Computed values

Q: What does r²SCAN give for a (10-10) film of Nb2CoAl3 (about 13 Å thick (on the ordered crystal's own axes), with Ti for the outermost Al)?
A: The electron work function is 3.73 eV.

Q: What does r2SCAN+D3(BJ)-ATM+SOC give for the (10-11) surface of Mo2Ru5 (R-3m) (9.3 Å film)?
A: The electron work function is 4.46 eV.

Task: estimate the MS1 result for the (0001) surface of Sc4HfAl2 intermetallic (R-3m) (21.8 Å thick layer).
Answer: electron work function 2.91 eV

Q: What does PBEsol give for the (110) surface of cesium indium bromide (CsInBr3) (P-1) (8.4 Å thick layer)?
A: The electron work function is 4.59 eV.

Q: What does PBEsol+D3(BJ) give for the (001) surface of In2Al (C2/c) (11.1 Å film)?
A: The electron work function is 4.00 eV.

Task: estimate the PBEsol result for the (10-10) surface of CoSn (P63/mmc) (6.7 Å film).
Answer: electron work function 4.29 eV

Task: estimate the r²SCAN result for a thin film exposing the (10-10) face of La2PdAl6 intermetallic (around 10 Å in thickness, indices relative to the ordered structure's axes).
Answer: electron work function 3.09 eV

Q: What does r2SCAN+SOC give for the (100) surface of barium ruthenium iridium arsenide (BaRuIrAs2) (I-4m2) (4.1 Å thick layer)?
A: The electron work function is 4.27 eV.

Task: estimate the optB88-vdW result for the (100) surface of LaTiIr2Ga intermetallic (I-4m2) (8.1 Å thick layer).
Answer: electron work function 3.32 eV

Task: estimate the SOGGA result for the (100) surface of barium manganese rhodium phosphide (BaMnRhP2) (I-4m2) (5.9 Å thick layer).
Answer: electron work function 3.63 eV

Task: estimate the LDA result for a thin film exposing the (001) face of PdNi intermetallic (parent-cubic {311} orientation, with a thickness of about 9 Å).
Answer: electron work function 5.28 eV

Q: What does TM give for a thin film exposing the (001) face of barium lanthanum oxide (Ba2LaO3) (ca. 12 Å thick, in the ordered crystal's own setting, outermost Ba sites occupied by Ca)?
A: The electron work function is 2.78 eV.

Task: estimate the PBEsol result for the (11-20) surface of TiIr2RhAl4 (R-3m) (10.7 Å film) (remark: not the ground state).
Answer: electron work function 4.64 eV

Q: What does v2-sregTM give for the (100) surface of PdIn2 intermetallic (I4/mcm) (6.5 Å thick layer)?
A: The electron work function is 4.11 eV.

Q: What does BEEF-vdW give for the (001) surface of magnesium titanium nitride (MgTi4N5) (Immm) (7.5 Å thick layer)?
A: The electron work function is 3.49 eV.

Task: estimate the HISS result for the (10-10) surface of WCo4Al intermetallic (P-3m1) (8.0 Å thick layer).
Answer: electron work function 4.55 eV

Q: What does r²SCAN give for the (100) surface of lanthanum platinum antimonide (LaPt3Sb) (I4mm) (10.4 Å thick layer)?
A: The electron work function is 3.76 eV.

Q: What does PBEsol give for the (110) surface of protactinium(IV) chloride (PaCl4) (I41/amd) (8.8 Å thick layer) (remark: doubtful)?
A: The electron work function is 4.97 eV.

Q: What does PBEsol give for the (101) surface of Ca5Zn4Ga intermetallic (P4/mmm) (3.5 Å thick layer)?
A: The electron work function is 3.12 eV.

Q: What does r2SCAN+rVV10 give for the (11-20) surface of titanium vanadium carbide (Ti2VC) (P63/mmc) (7.3 Å thick layer)?
A: The electron work function is 3.39 eV.

Q: What does LDA+SOC give for the (0001) surface of CrCo3 (P63/mmc) (3.9 Å film) (remark: doubtful)?
A: The electron work function is 5.37 eV.

Q: What does HSE06 give for the (001) surface of Pd4Ag (Immm) (20.8 Å film)?
A: The electron work function is 5.07 eV.

Q: What does HSE06 give for the (100) surface of ZrMo4 (I4/m) (7.2 Å film)?
A: The electron work function is 4.35 eV.

Q: What does r2SCAN+SOC give for a (11-20)-oriented Sc2SbSe surface (P-6m2) (7.9 Å thick layer)?
A: The electron work function is 3.93 eV.

Task: estimate the PBEsol result for the (001) surface of titanium nickel phosphide (TiNi4P2) (P42/mnm) (3.5 Å thick layer).
Answer: electron work function 4.84 eV

Q: What does PBEsol give for the (001) surface of Hf2Pt3 (I4/mmm) (21.8 Å film)?
A: The electron work function is 5.19 eV.

Q: What does LDA give for the (100) surface of titanium niobium antimonide (TiNbSb) (P4/nmm) (8.8 Å thick layer)?
A: The electron work function is 3.63 eV.

Task: estimate the HISS result for the (11-20) surface of zirconium sulfide (Zr2S) (P-3m1) (10.6 Å thick layer).
Answer: electron work function 3.15 eV

Task: estimate the WC result for the (110) surface of Fe2PtPdNi2 intermetallic (P4/mmm) (7.4 Å thick layer).
Answer: electron work function 4.54 eV

Task: estimate the LDA result for the (10-10) surface of InTeS2 (R-3m) (4.4 Å film).
Answer: electron work function 5.25 eV

Task: estimate the r2SCAN+rVV10 result for the (11-20) surface of barium calcium nickel germanide (BaCaNi4Ge2) (P-6m2) (6.1 Å thick layer).
Answer: electron work function 3.31 eV

Task: estimate the PBEsol result for the (100) surface of Pt2AuAg8 intermetallic (C2/m) (7.0 Å thick layer).
Answer: electron work function 5.10 eV